Calculated properties

compound, symmetry, system, experiment, method, remark, specific surface energy [J/m2]
MgSn(BO3)2, R-3, (10-17) surface, -, DFT-r2SCAN, -, 1.14
(100)-oriented orthorhombic RbTlZnSiTe4 surface, I222, -, -, DFT-r2SCAN, -, 0.16
Hf2Zr2Os2PdPtSb4, R3m, (0001) surface, -, DFT-r2SCAN, may be polar, 1.71
(11-20)-oriented alpha-tungsten monocarbide surface, -, -, WC (P-6m2): mean surface energy 2.8 J/m², DFT-r2SCAN, -, 4.04
(112)-oriented tetragonal Mg2Cu2SnGe surface, P-4m2, -, -, r2SCAN+rVV10, -, 1.16
(110)-oriented cubic BeS3 surface, I-43m, -, -, DFT-r2SCAN, -, 0.36
(310)-oriented tetragonal Nb2B surface, P42/mnm, -, -, DFT-r2SCAN, -, 2.41
(001)-oriented tetragonal CaPr2Y2Zn3 surface, P4/mmm, -, -, DFT-r2SCAN, -, 0.61
(210)-oriented half-Heusler HfCoBi surface, -, without spin polarization, -, DFT-r2SCAN, -, 1.81
LiAlSi2C3, Cmc21, (110) surface, -, DFT-r2SCAN, may be polar, 2.19
SrCu2Ga, R-3m, (10-14) surface, -, DFT-PBEsol, -, 0.95
(010)-oriented orthorhombic YTcRu surface, Cmcm, -, -, DFT-r2SCAN, -, 1.93
Mg2AuGa8, P4/mmm, (112) surface, -, DFT-r2SCAN, -, 0.56
(10-1)-oriented monoclinic GeSiB5 surface, C2, -, -, r2SCAN+rVV10, -, 2.43
(10-11)-oriented trigonal Cu2AuVSe4 surface, P31, -, -, DFT-r2SCAN, -, 0.44
(001)-oriented orthorhombic RbSr2BiO5 surface, Immm, -, -, DFT-r2SCAN, -, 0.88
(31-1)-oriented monoclinic CaGa4O7 surface, C2/c, -, -, DFT-r2SCAN, -, 1.12
(211)-oriented tetragonal SmNiB3C surface, I-42m, without spin polarization, -, DFT-r2SCAN, -, 1.92
(103)-oriented tetragonal ThNi2Si2 surface, I4/mmm, without spin polarization, -, DFT-PBEsol, -, 1.68
(100)-oriented monoclinic HgZn4Te5 surface, P21, -, -, r2SCAN+rVV10, -, 0.34
MgCd2ZnSb4, Pc, (111) surface, -, DFT-r2SCAN, -, 0.45
(321)-oriented cubic Na2Sr2(SO4)3 surface, I213, -, -, DFT-r2SCAN, perhaps lowered by a distortion, 0.52
Ag2Hg, Immm, (101) surface, -, r2SCAN+rVV10, -, 0.88
(021)-oriented monoclinic Cs2TeSeS surface, Cc, -, -, r2SCAN+rVV10, -, 0.29